Simulation summary

With MACE-MPA-0 (machine-learned potential), we obtain for LaMnTiGe2 (I-4m2) an elastic constant C44 of 57.73 GPa, a Poisson's ratio (Hill average) of 0.260, a longitudinal speed of sound in a polycrystal of 4.800 km/s, a transverse speed of sound in a polycrystal of 2.732 km/s and an elastic Debye temperature of 334.0 K.

Calculations on K2NaCdF6 (I4/m) with PET-MAD-S 1.6 (machine-learned potential) yield an elastic constant C44 of 13.73 GPa, a Poisson's ratio (Hill average) of 0.319, a longitudinal speed of sound in a polycrystal of 4.339 km/s, a transverse speed of sound in a polycrystal of 2.239 km/s and an elastic Debye temperature of 299.4 K.

With PET-MAD-S 1.6 (machine-learned potential), we obtain for CaRuC (No. 129) an elastic constant C44 of 16.49 GPa and a Poisson's ratio (Hill average) of 0.272.

Calculations on PtPdCu2 (No. 225) with PBEsol yield an elastic constant C44 of 110.1 GPa and a Poisson's ratio (Hill average) of 0.401.

With rVV10, we obtain for Mg2MnI6 (P-31m) an elastic constant C44 of 6.37 GPa, a largest spin moment on one atom of 4.514 μB and a Poisson's ratio (Hill average) of 0.282.

Calculations on Ag2CuSnSe4 (I-4) with MACE-MPA-0 (machine-learned potential) yield an elastic constant C44 of 16.31 GPa, a Poisson's ratio (Hill average) of 0.386, a longitudinal speed of sound in a polycrystal of 3.273 km/s, a transverse speed of sound in a polycrystal of 1.409 km/s and an elastic Debye temperature of 159.2 K.

With PBEsol, we obtain for KTlSe2 (I4/mcm) an elastic constant C44 of 7.84 GPa, a Poisson's ratio (Hill average) of 0.269, a longitudinal speed of sound in a polycrystal of 2.520 km/s, a transverse speed of sound in a polycrystal of 1.416 km/s and an elastic Debye temperature of 153.7 K.

Calculations on Ti2PdSi2 (No. 127) with PET-OMAD-S (machine-learned potential) yield an elastic constant C44 of 112.3 GPa, a Poisson's ratio (Hill average) of 0.248, a longitudinal speed of sound in a polycrystal of 6.847 km/s, a transverse speed of sound in a polycrystal of 3.964 km/s and an elastic Debye temperature of 537.4 K.

Calculations on Sb4TeSe3Br4 (No. 156) with HSE06+D3 yield an elastic constant C44 of 5.73 GPa, an energy of mixing from SbTeBr and SbSeBr in the P3m1 structure of 0.784 meV/atom and a Poisson's ratio (Hill average) of 0.270.

With PET-OMAD-S (machine-learned potential), we obtain for Be2SnGeP4 (No. 82) an elastic constant C44 of 62.65 GPa, a Poisson's ratio (Hill average) of 0.240, a longitudinal speed of sound in a polycrystal of 6.237 km/s, a transverse speed of sound in a polycrystal of 3.646 km/s and an elastic Debye temperature of 456.0 K.

With r²SCAN, we obtain for Al4NPAs2 (I-42m) an elastic constant C44 of 76.65 GPa, a Poisson's ratio (Hill average) of 0.259, a Vickers hardness (empirical estimate) of 8.831 GPa, a longitudinal speed of sound in a polycrystal of 7.246 km/s, a transverse speed of sound in a polycrystal of 4.132 km/s and an elastic Debye temperature of 518.4 K.

Calculations on PtIn5 (No. 140) with PET-MAD-S 1.6 (machine-learned potential) yield an elastic constant C44 of 14.83 GPa, a Poisson's ratio (Hill average) of 0.356, a longitudinal speed of sound in a polycrystal of 3.156 km/s, a transverse speed of sound in a polycrystal of 1.493 km/s and an elastic Debye temperature of 175.6 K.

With MACE-MPA-0 (machine-learned potential), we obtain for MnAl4 (No. 87) an elastic constant C44 of 71.14 GPa, a Poisson's ratio (Hill average) of 0.218, a longitudinal speed of sound in a polycrystal of 6.688 km/s, a transverse speed of sound in a polycrystal of 4.018 km/s and an elastic Debye temperature of 548.9 K.

Calculations on Mo4GaGeC2 (No. 187) with PET-OMAD-S (machine-learned potential) yield an elastic constant C44 of 124.2 GPa, a Poisson's ratio (Hill average) of 0.315, a longitudinal speed of sound in a polycrystal of 5.866 km/s, a transverse speed of sound in a polycrystal of 3.046 km/s and an elastic Debye temperature of 431.3 K.

Calculations on LiNbO3-type ZnTiO3 (R3c) with rigid-ion Morse (force field) yield an elastic constant C44 of 95.39 GPa, a Poisson's ratio (Hill average) of 0.279, a longitudinal speed of sound in a polycrystal of 8.051 km/s, a transverse speed of sound in a polycrystal of 4.461 km/s and an elastic Debye temperature of 684.1 K.

Calculations on MgScNi (No. 189) with MACE-MPA-0 (machine-learned potential) yield an elastic constant C44 of 49.55 GPa, a Poisson's ratio (Hill average) of 0.331, a longitudinal speed of sound in a polycrystal of 5.363 km/s, a transverse speed of sound in a polycrystal of 2.699 km/s and an elastic Debye temperature of 344.7 K.

Calculations on CuAu-ordered CuInS2 (No. 115) with PET-OMAD-S (machine-learned potential) yield an elastic constant C44 of 32.19 GPa and a Poisson's ratio (Hill average) of 0.355.

With PET-OMAD-S (machine-learned potential), we obtain for Ti4AuZnC2 (No. 187) an elastic constant C44 of 50.04 GPa, a Poisson's ratio (Hill average) of 0.296, a longitudinal speed of sound in a polycrystal of 5.506 km/s, a transverse speed of sound in a polycrystal of 2.964 km/s and an elastic Debye temperature of 414.9 K.

With PET-OMAD-S (machine-learned potential), we obtain for V2Ta3Nb2C7 (No. 160) an elastic constant C44 of 198.2 GPa and a Poisson's ratio (Hill average) of 0.265.

Calculations on Mg2RhSi (No. 194) with MACE-MPA-0 (machine-learned potential) yield an elastic constant C44 of 65.98 GPa, a Poisson's ratio (Hill average) of 0.245, a longitudinal speed of sound in a polycrystal of 6.363 km/s, a transverse speed of sound in a polycrystal of 3.699 km/s and an elastic Debye temperature of 476.2 K.

Calculations on Pb3Sn2SSe4 (No. 139) with PBEsol yield an elastic constant C44 of 14.91 GPa, a Poisson's ratio (Hill average) of 0.284, a longitudinal speed of sound in a polycrystal of 3.540 km/s, a transverse speed of sound in a polycrystal of 1.945 km/s and an elastic Debye temperature of 215.3 K.

Calculations on Sr2CoCuP2 (No. 187) with MACE-MPA-0 (machine-learned potential) yield an elastic constant C44 of 31.85 GPa, a Poisson's ratio (Hill average) of 0.275, a longitudinal speed of sound in a polycrystal of 5.006 km/s, a transverse speed of sound in a polycrystal of 2.790 km/s and an elastic Debye temperature of 337.5 K.

With PET-OMat-S (machine-learned potential), we obtain for Al8Si (No. 139) an elastic constant C44 of 26.08 GPa, a Poisson's ratio (Hill average) of 0.352, a longitudinal speed of sound in a polycrystal of 6.305 km/s, a transverse speed of sound in a polycrystal of 3.012 km/s and an elastic Debye temperature of 399.2 K.

Calculations on Sr3HfFe2O9 (No. 164) with SevenNet-0 (machine-learned potential) yield an elastic constant C44 of 35.41 GPa, a Poisson's ratio (Hill average) of 0.334, a longitudinal speed of sound in a polycrystal of 5.189 km/s, a transverse speed of sound in a polycrystal of 2.593 km/s and an elastic Debye temperature of 371.7 K.